DFT results

We ran r2SCAN on r2SCAN+rVV10 geometries on a C atom (bonded to H, 2 C and Co; one of 5 alike) of intact adsorbed CoCp(CO)2 on TiSi2(001) (Strukturbericht C54, clean surface) (adsorbate coverage of 0.64 per nm²) (remark: the thin slab distorts; the surface is metastable, as it has a lower form; at best metastable, as a reacted form is lower; a bond of the surface opens) and found that its net Bader charge of the carbon atom in the ground state is -0.14 e, its Q_Bader of C (final state, incl. core-hole charge) is -1.28 e, its number of electrons gained by the adsorbate on core-hole formation from Bader analysis, which overestimates the charge transfer is 0.68 and its CLS_max − CLS_min for C 1s over like atoms (initial state) is 0.09 eV. When a C atom (in C8H10O2Ru; bonded to 3 C and Ru; one of 2 alike) of the adsorbed product of the step Ru(dmbd)(CO)3 → Ru(dmbd)(CO)2* + CO* (dmbd = 2,3-dimethylbutadiene) on clean TiN(100) (adsorbate coverage of 0.86 per nm²) is calculated with r2SCAN on r2SCAN+rVV10 geometries (remark: the product may have lower forms), the net Bader charge of the carbon atom in the ground state is -0.05 e and the CLS_max − CLS_min for C 1s over like atoms (initial state) is 0.09 eV. When a C atom (bonded to 3 H and N; one of 4 alike) of intact adsorbed SiH2(NMe2)2 on bare Si(100), with buckled dimers (p(2×2)) (coverage 0.85 per nm²) is calculated with r2SCAN on r2SCAN+rVV10 geometries (remark: partly dissociated, with a bond stretched by over 18%), the net Bader charge of the carbon atom in the ground state is 0.35 e, the Q_Bader of C (final state, incl. core-hole charge) is -0.81 e, the number of electrons gained by the adsorbate on core-hole formation from Bader analysis, which overestimates the charge transfer is 0.35 and the CLS_max − CLS_min for C 1s over like atoms (initial state) is 0.10 eV. We ran r2SCAN on r2SCAN+rVV10 geometries on a C atom (bonded to H, N and C; one of 2 alike) of intact adsorbed pyridine on bare Si0.5Ge0.5(100) in the p(2×2) buckled-dimer reconstruction (adsorbate coverage of 0.82 per nm²) (remark: one random arrangement of the alloy; less sure, as electrons probably drifted into a level that the hole pulls down) and found that its Q_Bader of C (final state, incl. core-hole charge) is -0.75 e and its number of electrons gained by the adsorbate on core-hole formation from Bader analysis, which overestimates the charge transfer is 0.54. We ran r2SCAN on r2SCAN+rVV10 geometries on a C atom (bonded to 3 H and C) of intact adsorbed acetic acid on bare, unpassivated (0001) surface of the α polymorph of Al2O3 (adsorbate coverage of 0.73 per nm²) (remark: at best metastable, as a reacted form is lower) and found that its net Bader charge of the carbon atom in the ground state is 0.05 e, its Q_Bader of C (final state, incl. core-hole charge) is -1.14 e and its number of electrons gained by the adsorbate on core-hole formation from Bader analysis, which overestimates the charge transfer is 0.11. When a C atom (in CH3; bonded to 3 H, and to Ir of the surface) of the adsorbed product of the step SiMe3* → SiMe2* + Me* (earlier: SiMe3(NMe2) dissociates at its bond to NMe2) on clean Ir(111) (adsorbate coverage of 0.98 per nm²) is calculated with r2SCAN on r2SCAN+rVV10 geometries (remark: the product may have lower forms), the net Bader charge of the carbon atom in the ground state is -0.13 e, the Q_Bader of C (final state, incl. core-hole charge) is -1.09 e and the number of electrons gained by the adsorbate on core-hole formation from Bader analysis, which overestimates the charge transfer is 0.76. When a C atom (bonded to 3 H and N) of intact adsorbed MeNH2 on clean Ru(0001) (adsorbate coverage of 0.99 per nm²) is calculated with r2SCAN on r2SCAN+rVV10 geometries, the net Bader charge of the carbon atom in the ground state is 0.31 e, the Q_Bader of C (final state, incl. core-hole charge) is -0.82 e and the number of electrons gained by the adsorbate on core-hole formation from Bader analysis, which overestimates the charge transfer is 0.41. When a C atom (bonded to 3 H and N; one of 2 alike) of intact adsorbed Me2NNH2 on clean Cu(111) (adsorbate coverage of 1.14 per nm²) is calculated with r2SCAN on r2SCAN+rVV10 geometries, the net Bader charge of the carbon atom in the ground state is 0.29 e.